DFT results

HSE run on a-Al₂O₃ overlayer on an a-Si₃N₄ underlayer, interface no. 2 (remark: one small model of the interface; this method missed its lab check) finished: ΔE_V, E_V(a-Si₃N₄) − E_V(a-Al₂O₃) = 2.14 eV, conduction band step going from amorphous Si₃N₄ up to amorphous Al₂O₃ = -1.15 eV
optB86b-vdW run on heterobilayer with WS₂ on top of polar CuGaP₂Se₆, cells: 2×2 on 1×1, polar layer: strained to match, dipole toward WS₂, Cu side at the interface (remark: not checked against measurements) finished: valence band offset (WS₂ VBM minus polar-layer VBM) = -0.285 eV, top of the WS₂ valence band referred to the vacuum level under the polar layer = -6.135 eV, conduction band offset ΔE_c (WS₂ minus polar layer) = 0.648 eV, conduction band edge E_c of WS₂ with respect to the vacuum level beneath the polar layer = -4.234 eV
TASK run on stack of amorphous Al2O3 on ZnO(11-20), interface no. 1 (remark: one small model of the interface; the same calculation in HSE06 missed its lab check) finished: valence band edge of ZnO relative to that of amorphous Al₂O₃ = -0.07 eV, CB offset for electrons in ZnO at the barrier of amorphous Al₂O₃, E_C(a-Al₂O₃) − E_C(ZnO) = 3.97 eV
optB86b-vdW run on WSe₂/In₂S₃ heterobilayer with polar α-In₂Se₃-type In₂S₃, 2×2 top layer, 30° interlayer rotation, √3×√3 polar bottom layer strained to fit, its intrinsic dipole pointing to WSe₂ above its fourfold side (remark: not checked against measurements) finished: valence band offset (WSe₂ VBM minus polar-layer VBM) = 0.272 eV, top of the WSe₂ valence band referred to the vacuum level under the polar layer = -6.779 eV, conduction band offset ΔE_c (WSe₂ minus polar layer) = 0.541 eV, conduction band edge E_c of WSe₂ with respect to the vacuum level beneath the polar layer = -5.202 eV
HSE run on stack of pseudomorphic Si on Si0.75Ge0.25(001), interface no. 2 (remark: this method missed its lab check) finished: valence band offset (VBM of Si0.75Ge0.25 less that of Si) = 0.16 eV
TASK run on stack of Al-doped HfO2/SiO2 on Si(001), interface 2, the first interface of SiO2 with HfO2 (remark: one small model of the interface; the same calculation in HSE06 missed its lab check) finished: ΔE_V, E_V(a-SiO₂) − E_V(a-HfO₂) = -0.27 eV, conduction band step going from amorphous SiO₂ up to amorphous HfO₂ = -2.91 eV
r²SCAN run on a stack of HfO2/SiO2 on Si0.75Ge0.25(001) strained to Si, interface 4, the lower (001) face of Si0.75Ge0.25 against SiO2 (remark: one small model of the interface; the alloy is an ordered stand-in; the same calculation in HSE06 missed its lab check) finished: valence band edge of Si₀.₇₅Ge₀.₂₅ relative to that of amorphous SiO₂ = 3.46 eV, CB offset for electrons in Si₀.₇₅Ge₀.₂₅ at the barrier of amorphous SiO₂, E_C(a-SiO₂) − E_C(Si₀.₇₅Ge₀.₂₅) = 2.33 eV
HISS run on a-La₂O₃ overlayer on an a-HfO₂ underlayer, interface no. 1 (remark: one small model of the interface; the same calculation in HSE06 missed its lab check) finished: ΔE_V, E_V(a-La₂O₃) − E_V(a-HfO₂) = 0.84 eV, conduction band step going from amorphous La₂O₃ up to amorphous HfO₂ = 0.16 eV
r²SCAN run on a stack of Si3N4 on GaN(1-100), interface 1 (remark: one small model of the interface; the same calculation in HSE06 missed its lab check) finished: valence band edge of GaN relative to that of amorphous Si₃N₄ = -0.74 eV, CB offset for electrons in GaN at the barrier of amorphous Si₃N₄, E_C(a-Si₃N₄) − E_C(GaN) = 1.93 eV
r²SCAN run on Si₃N₄/Si(001) heterojunction, interface no. 1 (remark: one small model of the interface; the same calculation in HSE06 missed its lab check) finished: VBO, Si relative to a-Si₃N₄, E_v(Si) − E_v(a-Si₃N₄) = 1.17 eV, conduction band step going from Si up to amorphous Si₃N₄ = 1.63 eV
optB86b-vdW run on monolayer SnSe2 on a polar monolayer of α-In2Se3-type Ga2Se3, 1×1 on 1×1 cells, the polar layer strained to fit, the polar layer's dipole towards SnSe2, which lies on its fourfold side (remark: not checked against measurements; rough, as the gap is nearly or fully closed) finished: valence band offset (SnSe₂ VBM minus polar-layer VBM) = -0.714 eV, top of the SnSe₂ valence band referred to the vacuum level under the polar layer = -6.915 eV, conduction band offset ΔE_c (SnSe₂ minus polar layer) = -1.178 eV, conduction band edge E_c of SnSe₂ with respect to the vacuum level beneath the polar layer = -6.191 eV
r2SCAN+rVV10 run on monolayer MoS2 on a polar monolayer of α-In2Se3-type Al2Se3, 2×2 on √3×√3 cells, rotated by 30°, the polar layer strained to fit, the polar layer's dipole away from MoS2, which lies on its sixfold side (remark: not checked against measurements) finished: valence band offset (MoS₂ VBM minus polar-layer VBM) = 0.595 eV, top of the MoS₂ valence band referred to the vacuum level under the polar layer = -4.033 eV, conduction band offset ΔE_c (MoS₂ minus polar layer) = 0.501 eV, conduction band edge E_c of MoS₂ with respect to the vacuum level beneath the polar layer = -2.299 eV